DFT results

At the PBE level, a boron substitutional on carbon (BC) in rhombohedral Nb2CAl (R-3m) (1 in 7) shows a substitution energy of 0.28 eV. At the PBE+D3(BJ) level, SbPO4 (P21/m) shows a mean distance from P to its 4 nearest neighbours of 1.551 Å. According to PBE, monoclinic NbTiSi4 (010) (P2_1/m) (5.4 Å film) (remark: doubtful: it includes the strain energy of another functional's geometry) has a surface energy of 1.56 J/m2. According to LDA, orthorhombic AlIn2N3 (Cmc2_1) (remark: doubtful: it includes the strain energy of another functional's geometry) has an energy of formation of -0.84 eV/atom. According to rev-vdW-DF2, a bromine substitutional on sulfur (BrS) in trigonal ordered W0.5Mo0.5S0.5Te1.5 (P3m1) (under +2.4% of biaxial strain in the (0001) plane (on the ordered crystal's own axes), 1 in 4) (remark: doubtful) has a net spin moment of the cell of 0.246 μB and a largest spin moment on one atom of 0.084 μB. At the r2SCAN level, BaS2 (Cmcm) shows a calculated smallest direct gap of 2.184 eV. At the PBE level, trigonal SnInPd (11-20) (P3m1) (5.1 Å film) shows a mean distance to the nearest neighbour of 2.709 Å, a distance between the film's outermost nuclei of 3.542 Å and a shortest distance between two atoms of 2.689 Å. According to r2SCAN, the (001) surface of ThBiSe (P4/nmm) (8.7 Å film) has a work function of 3.27 eV. According to PBEsol, a neutral silicon-site vacancy (VSi) in rhombohedral ZnSiO3 (zinc metasilicate) (R32) (40-atom cell, from the pure elements) has a defect formation energy of 11.28 eV. According to mBJ, wurtzite gallium nitride has a calculated widest gap near the Fermi level of 3.120 eV and a calculated gap between filled and empty levels of 3.120 eV. Measurements on GaN (P63mc) find a band gap of 3.36 eV (bulk). According to HSE06, the (11-20) surface of MnZnS2 (P3m1) (3.8 Å film) (remark: not the ground state) has an electron affinity of 3.20 eV. At the PBEsol level, face-centered cubic zirconium shows a density of states within about 0.4 eV of the Fermi level of 1.405 states/eV per atom. According to PBE, a sheet of WS2 (P63/mmc) (1 layer) has a calculated smallest direct gap of 1.931 eV. As measured, bulk WS2 (P63/mmc) has a smallest direct gap of 2.0 eV (300 K, A exciton transition energy, exciton binding not added). According to PET-OMat-S (machine-learned potential), a neutral gallium-on-phosphorus antisite (GaP) in tetragonal ordered GaAs0.5P0.5 (P-4m2) (32-atom cell, from the pure elements) has a defect formation energy of 2.18 eV. According to PBEsol, monoclinic MoHfN2O2 (C2/m) has a mean electron mass of 0.70 m_e. According to PBEsol, a neutral V vacancy in TiVSi4 (P2/c) (24-atom cell) has a density of states within about 0.4 eV of the Fermi level of 0.382 states/eV per atom. According to TPSS, rhombohedral ordered Ga0.5Al0.5P0.5Sb0.5 (R3m) has a density of states within about 0.4 eV of the Fermi level of 0.078 states/eV per atom. At the MACE-MPA-0 (machine-learned potential) level, orthorhombic Al2VSc (Pmmm) shows an energy of formation of -0.25 eV/atom. According to vdW-DF, tetragonal Ni4W (110) (I4/m) (8.0 Å film) has a density of states within about 0.2 eV of the Fermi level of 1.138 states/eV per atom. At the r2SCAN level, a neutral S vacancy in MgSc2S4 (Fd-3m) (28-atom cell, from the pure elements) shows a defect formation energy of 4.72 eV. According to PBE0@PBE, ZrPtS2Se2 (Pm) has a calculated smallest direct gap of 2.065 eV. According to MACE-MPA-0 (machine-learned potential), monoclinic GaSc4YN6 (C2) has a volume of 11.8 Å³/atom. At the r2SCAN level, hexagonal Au5Sr (P6/mmm) shows a calculated band gap of 0.00 eV. According to PET-OMAD-S (machine-learned potential), hexagonal ordered Ta0.5Nb0.5C (11-20) (P-6m2) (9.1 Å film) has a surface energy of 2.53 J/m2.